With PBEsol on HSE06 geometries, we obtain for a La-for-Hf substitution complexed with a La-for-Hf substitution in zircon-type hafnium orthosilicate (charge -1, spin 1/2, about C2h symmetry, nucleus: O with 1 Si at 1.62 Å, 1 Hf at 2.11 Å and 1 La at 2.45 Å, 2.98 Å from the atom with the most spin, mean of 4 alike) a ¹⁷O isotropic hyperfine coupling constant of -0.48 MHz, a ¹⁷O anisotropic HFCC A_aniso (A∥ = A_iso + 2A_aniso) of -2.05 MHz, an eQV_zz/h at the ¹⁷O nucleus of -3.47 MHz and a net unpaired spin inside the atomic Voronoi polyhedron of 0.012 electrons. With DFT-r2SCAN, we obtain for an In atom (bonded to 6 O; 3.00 Å from the defect) at an O vacancy holding two H (charge 0; as two H on metals; the missing O was bonded to 3 In; nearest metals In at 2.1 Å, In at 2.2 Å, In at 2.2 Å, In at 3.0 Å and In at 3.4 Å) in amorphous oxide with a metal composition of In:Ga:Zn = 4:1:1 (remark: such values missed their lab check, which had only other elements; a learned potential made the glass; the sign means little, as η is near 1) a ¹¹⁵In quadrupole coupling C_Q (eQV_zz/h) of 202 MHz and an asymmetry parameter η of the electric field gradient tensor of 0.94. With r²SCAN+rVV10, we obtain for the reaction Al-N + H2S → Al-SH + H-N of one molecule with one Al-N bond in AlN glass (at one 1.84 Å bond picked for a low transition state, with the attacked Al bonded to 4 N, and the leaving N to 4 Al at angles of 87°, 119° and 125° to the bond, at the transition state) (remark: a learned potential made the glass; other bonds change too; the attacked bond doesn't fully break) an imaginary frequency (rest of the glass fixed) of 651 cm-1, an Al–N distance (attacked atom to leaving atom) of 1.90 Å, a distance between the attacked Al and the S of the molecule of 2.57 Å, an interatomic distance between the reacting molecule's S and the migrating H of 1.41 Å and an internuclear distance r from the migrating H to the leaving-group N of 1.53 Å. With r²SCAN+rVV10, we obtain for fluorinated monoclinic ZrO2(001), with 7.5 bridging F per nm², after replacing 3.7 O per nm² by 2 F each (1.07 nm² cell) (remark: from a provisional projection) a ⟨ICOHP⟩ of F–Zr bonds, added F bound to 1 Zr of -7.06 eV and an ICOBI-derived mean bond order of F–Zr bonds formed by added F having 1 Zr in the first coordination shell of 0.92. Calculations on the transition state of the gas-phase protolysis RuCp2 + PH3 → Ru(PH2)Cp + CpH (reaction path with 2S+1 = 1) with ωB97X-D3(BJ) yield a H···C separation in the nascent bond of 1.40 Å and a MBO of the forming H–C bond of 0.46. With LAK on r²SCAN geometries, we obtain for an O atom (bonded to 2 Ga and 2 Zn; to 2 Ga and 1 Zn without the defect; 1.59 Å from the defect) at an O vacancy (charge +2; the missing O was bonded to 3 Ga; nearest metals Ga at 1.8 Å, Ga at 1.8 Å, Ga at 2.3 Å, Zn at 3.3 Å and Zn at 3.4 Å) in amorphous Ga-Zn oxide (Ga:Zn = 1:1) (remark: such values missed their lab check; a learned potential made the glass; includes a lasting rearrangement of the glass) a NQCC C_Q for ¹⁷O of -2.98 MHz. Calculations on interstitial H in amorphous In-Ge oxide (In:Ge = 5:1) (Fermi level at the conduction band minimum, against ½H2) with HISS (remark: a learned potential made the glass; not checked against measurements; some of its traps are shallow in r2SCAN, and may ionise in a larger cell) yield a standard deviation of the site-dependent formation energy for the charge state q = -1 of 0.39 eV. Calculations on Zn in an interstitial position in BN (boron nitride) [F-43m] (neutral charge state, defect density 1×10²⁰ cm⁻³) with PBEsol (partly with r²SCAN force constants) + T-matrix and Boltzmann transport (remark: the same calculation in r2SCAN missed its lab check; from a small supercell, whose images affect the defect strongly) yield an average defect scattering rate of 3 THz phonons from the force-constant difference alone of 3.8 ns⁻¹, an average defect scattering rate of 4 THz phonons from the force-constant difference alone of 22 ns⁻¹, an average defect scattering rate of 6 THz phonons from the force-constant difference alone of 380 ns⁻¹, an average defect scattering rate of 8 THz phonons from the force-constant difference alone of 110 ns⁻¹, an average defect scattering rate of 12 THz phonons from the force-constant difference alone of 200 ns⁻¹ and an average defect scattering rate of 16 THz phonons from the force-constant difference alone of 210 ns⁻¹. Calculations on the reaction Al-O-H* + InMe3 → Al-O-InMe2* + CH4 (next cycle's ligand exchange; following O-H* + AlMe3 → O-AlMe2* + CH4 and then O-AlMe2* + H2O → O-AlMe(OH)* + CH4 and then O-AlMe(OH)* + H2O → O-Al(OH)2* + CH4; the grafted Al is bonded to one O and one OH of the surface) on α-cristobalite SiO2(101) with 4.9 single silanols per nm² (1.63 nm² cell) with r²SCAN+rVV10 (remark: this method missed its lab check on barriers; the reference surface relaxed to a lower form; the starting fragment isn't quite the equation's) yield an activation energy from the adsorbed state of 0.39 eV, a ΔE‡ relative to separated reactants of -0.76 eV and an activation barrier for the reverse reaction, starting from the adsorbed products of 1.52 eV. Calculations on AlAs [F-43m] (in tension along [221], other stresses relaxed) with DFT-r2SCAN yield a stored elastic energy at 15% elongation of 164.5 meV atom⁻¹, a stored elastic energy at 17.5% elongation of 212.6 meV atom⁻¹, a stored elastic energy at 20% elongation of 262.4 meV atom⁻¹ and a stored elastic energy at 22.5% elongation of 311.7 meV atom⁻¹. With rev-vdW-DF2, we obtain for Co(iPr-amd)2 adsorbed on Co/Si-terminated CoSi(100) precovered with 0.6 iPr-amd per nm² (1.56 nm² cell, iPr-amd: N,N'-diisopropylacetamidinate) (remark: this method missed its lab check on clean surfaces; an adsorbed state may be short-lived; close to its periodic image, so may depend on the cell's size) a change in E_ads with respect to the pristine surface (positive = less strongly bound) of 1.45 eV. Calculations on the reaction SiClN(C(CH3)(NCH3))(CH3)* → SiN(C(CH3)(NCH3))(CH3)* + Cl* on Sc/Si-terminated ScSi(010) (axes c < a < b) with harmonic transition-state theory on RPBE//rev-vdW-DF2 (remark: no saddle was found on the path) yield a log10(k_f/s⁻¹) at 200 °C of 12.9, a log10(k_f/s⁻¹) at 300 °C of 13.0, a log10(k_f/s⁻¹) at 400 °C of 13.1 and a log10 of the backward rate constant in site⁻¹ s⁻¹ at 300 °C and unit coverages of 0.8. Calculations on NF3 at the mono-H-terminated Si(110) surface, one H per topmost Si (coverage 0.80 per nm², reacted: split into NHF2 (with H from the surface, unbound) and F (on Si), 1 F-N bond opened) with r²SCAN+rVV10 (remark: not checked against measurements; other products may be lower) yield a reactive adsorption energy from the gas (negative if exothermic) of -3.30 eV. With r²SCAN on HSE06 geometries, we obtain for C on Si's site next to S on C's site in 4H-SiC [P63mc] (4H polytype, charge +1, spin 1/2, on the hexagonal site of C and the quasi-cubic site of Si, about Cs symmetry, nucleus: C with 4 Si at 1.88 to 1.90 Å, 4.38 Å from the atom with the most spin) (remark: in a test radical the isotropic part was over 25% off the all-electron value) a carbon-13 contact hyperfine coupling of 17.9 MHz and a dipolar part of the ¹³C hyperfine interaction, (A∥ − A_iso)/2 of 1.51 MHz. Calculations on Al on Hf's site next to interstitial Cu in monoclinic HfO2 [P21/c] (charge +3, spin 1/2, about C1 symmetry, nucleus: Hf with 7 O at 2.02 to 2.21 Å, 2.18 Å from the atom with the most spin) with DD-PBE0 on HSE06 geometries (remark: the isotropic part lacks core polarization) yield an A_iso(¹⁷⁷Hf) of -16.0 MHz and an axial part (A∥ − A_iso)/2 of the ¹⁷⁷Hf hyperfine tensor of 0.63 MHz. With r²SCAN ΔSCF on r²SCAN+rVV10 geometries, we obtain for a C atom (in C5H12AlO; bonded to 3 H and C, and to Ta of the surface) of reacted AlMe2(OiPr) (split into C5H12AlO (on Ta) and H (on Ta)) on bare Ta(110) (coverage 0.81 per nm²) (remark: not checked against measurements; other products may be lower) a core-level C 1s binding-energy shift (relative to C bonded to 3 H and C in gaseous AlMe2(OiPr), after adding the adsorbate-free surface's work function) of -0.72 eV, an initial-state part of the C 1s shift (relative to C bonded to 3 H and C in gaseous AlMe2(OiPr), after adding the adsorbate-free surface's work function) of 2.22 eV and a final-state (screening) part of the C 1s shift (relative to C bonded to 3 H and C in gaseous AlMe2(OiPr), after adding the adsorbate-free surface's work function) of -2.94 eV. With DFT-r2SCAN, we obtain for TiO2 (titania) [I41/amd] (anatase-type lattice, tensile strain along [001] under uniaxial stress, other stresses relaxed) a true stress σ at a tensile strain of 15% of 15.1 GPa. With TASK on r²SCAN+rVV10 geometries, we obtain for a shorted capacitor of monoclinic (P21/c) HfO2 (001) between Pt(110) electrodes (8 cation planes thick, clamped to the polar phase's lattice, twofold axis a along the polar phase's long axis, fcc Pt strained to fit the film, abrupt single-domain model) (remark: not checked against measurements; the electrode is strained by up to 6.2%; an electrode reconstructed) an out-of-plane electric field strength in the film of 0.0 MV/cm. Calculations on gaseous AsF4 (name: arsenic tetrafluoride) with G0W0@ωB97X-D3(BJ)//ωB97X-D3(BJ) (remark: not checked against measurements) yield an IE of occupied level 7, numbered from the top with degenerate levels merged of 18.8 eV, an IE of occupied level 8, numbered from the top with degenerate levels merged of 19.2 eV, an IE of occupied level 9, numbered from the top with degenerate levels merged of 22.6 eV, an IE of occupied level 10, numbered from the top with degenerate levels merged of 23.1 eV, an IE of occupied level 11, numbered from the top with degenerate levels merged of 37.1 eV and an IE of occupied level 12, numbered from the top with degenerate levels merged of 38.0 eV. With r²SCAN ΔSCF, we obtain for an O atom (neighbours Zn at 1.99 Å (which has 4 O), Zn at 2.01 Å (4 O), Zn at 2.05 Å (4 O), In at 2.17 Å (5 O); 2.59 Å from the defect) at an O vacancy (charge +2; the missing O was bonded to 1 In and 3 Zn; nearest metals Zn at 1.9 Å, Zn at 2.3 Å, In at 2.3 Å, Zn at 2.6 Å and Zn at 2.9 Å) in non-crystalline In-Zn oxide of metal composition In:Zn = 1:2 (remark: not checked against measurements; a learned potential made the glass; without the cell's charged background, about 0.2 eV higher per unit of positive charge) an oxygen 1s core-level binding energy minus its mean value in the film without defects of 0.61 eV. Calculations on a Be-for-Zr substitution in HfZrO4 (hafnium zirconate) [P21] (chemically ordered alloy, elemental reservoirs (Δμ_i = 0 for all species)) with r²SCAN with HSE06 band edges (remark: not checked against measurements) yield a defect formation energy at mid-gap of 5.53 eV and a lowest-formation-energy charge state at midgap of -2 e. Calculations on an In atom (bonded to 7 O at 2.14 to 2.40 Å) in non-crystalline In-Ga oxide of metal composition In:Ga = 3:1 (quenched sample no. 5, free of defects) with r²SCAN with semicore states (remark: such values missed their lab check, which had only other elements; a learned potential made the glass) yield a ¹¹⁵In quadrupole coupling C_Q (eQV_zz/h) of -209 MHz. With DFT-HSE06, we obtain for a N-for-O substitution complexed with a Zr-for-Al substitution in α-aluminium oxide [R-3c] (charge +1, spin 1/2, about C1 symmetry, nucleus: O with 4 Al at 1.86 to 1.98 Å, 2.66 Å from the atom with the most spin) a local p-channel spin population (PAW-sphere projection) of 0.017 electrons. Calculations on gaseous SiH(NEt2)2 (name: bis(diethylamido)hydridosilicon) with G0W0@ωB97X-D3(BJ)//ωB97X-D3(BJ) (remark: not checked against measurements) yield an IE of occupied level 7, numbered from the top with degenerate levels merged of 12.3 eV, an IE of occupied level 8, numbered from the top with degenerate levels merged of 12.5 eV, an IE of occupied level 9, numbered from the top with degenerate levels merged of 12.7 eV, an IE of occupied level 10, numbered from the top with degenerate levels merged of 13.0 eV, an IE of occupied level 11, numbered from the top with degenerate levels merged of 13.3 eV and an IE of occupied level 12, numbered from the top with degenerate levels merged of 13.9 eV. With rev-vdW-DF2//r²SCAN+rVV10, we obtain for the reaction Zr* + 4 F* + 3 CH3OH(g) → ZrF(OCH3)3(g) + 3 HF(g) at the added Zr atom (originally bonded to 6 F) on β-ZrF4(100) decorated with a single ZrF4 unit (in-plane supercell area: 1.54 nm2) (remark: r2SCAN+rVV10 missed its lab check on which materials etch) a net reaction energy per atom removed of 2.60 eV. With r²SCAN+rVV10, we obtain for the reaction Si-O + NH3 → Si-NH2 + H-O of one molecule with one Si-O bond in amorphous Si44O66 (SiOₓ, x = 1.5) (at one 1.63 Å bond picked for a low transition state, with the attacked Si bonded to 3 O and 1 Si, and the leaving O to 2 Si at an angle of 157° to the bond, at the transition state) (remark: the glass is a bond-switching model; the highest of 2 saddles; a higher saddle may lie on the way) an atoms-in-molecules (AIM) charge on the Si undergoing attack of 2.01 e, a net Bader charge on the departing O of -1.56 e, an atoms-in-molecules (AIM) net charge of the molecule's nitrogen of -1.53 e and a transferred-H Bader charge of 0.54 e. With r²SCAN+rVV10, we obtain for a cluster of 2 Mo atoms on the bare GaAs(110) surface (lowest-energy structure found, surface reactions included) (remark: an atom lies within the surface; it reacts with the surface, and a lower structure may well be missing) an adhesion energy relative to the free cluster frozen in its supported geometry (positive = bound) of 5.22 eV. With DFT-PBEsol, we obtain for an Au-vacancy complex in Pt (platinum) (in the lowest-energy configuration along its migration path) (remark: a rival form or path lies close; this method missed its lab check) a lowest principal elastic dipole moment (positive sign: defect expands the lattice) of -9.0 eV, a P_2, elastic dipole tensor eigenvalue with P_1 ≤ P_2 ≤ P_3 (positive for expansion) of -8.4 eV and a largest principal value of the elastic dipole tensor (positive for lattice expansion) of -8.2 eV. Calculations on (Ba, Zr) co-substituted perovskite SrTiO3 (6 Ba on Sr sites and 6 Zr on Ti sites per 8 formula units) (one SQS supercell relaxed to zero stress, Cm symmetry) with HSE06 on r²SCAN+rVV10 geometries (remark: not checked against measurements) yield a calculated VBM–CBM gap of 4.35 eV. Calculations on Ga on As's site near the interface of pseudomorphic In0.5Ga0.5As on InP(001) (9.6 Å into the In0.5Ga0.5As from interface 2, at a site bonded to 2 Ga + 2 In) with DFT-HSE06 (remark: one site in one model; this method missed its lab check) yield a thermodynamic charge transition level ε(0/-1) referenced to the In0.5Ga0.5As valence band maximum of 0.46 eV, an energy from the 0/-1 defect transition level up to the In0.5Ga0.5As CBM of 0.05 eV, a thermodynamic charge transition level ε(0/-1) referenced to the InP valence band maximum of 0.93 eV and an energy from the 0/-1 defect transition level up to the InP CBM of 0.40 eV. Calculations on the recoil ejection of NH from the surface of GaN(10-10) with every top-layer Ga capped by one F and every top-layer N capped by one H (center-of-mass impulse on NH along the outward normal, with its N atom 1.60 Å below the highest atom and 3 N-Ga bonds to the substrate, cell area 0.99 nm², T = 0 K) with PBEsol on r²SCAN geometries (remark: not checked against measurements) yield an unrelaxed binding energy of NH (cost of removal as a neutral unit, all atoms fixed) of 7.03 eV. With DFT-r2SCAN, we obtain for an O atom (bonded to 2 Ga and 1 Zn; 2.58 Å from the defect) at an O vacancy holding two H (charge +2; as one H on metal and a hydroxyl; the missing O was bonded to 2 Ga and 1 Zn; nearest metals Ga at 1.8 Å, Ga at 2.1 Å, Zn at 2.5 Å, Ga at 2.9 Å and Ga at 3.1 Å) in non-crystalline Ga-Zn oxide of metal composition Ga:Zn = 5:1 (remark: such values missed their lab check; a learned potential made the glass) a NQCC C_Q for ¹⁷O of 3.19 MHz and an asymmetry parameter η of the electric field gradient tensor of 0.63.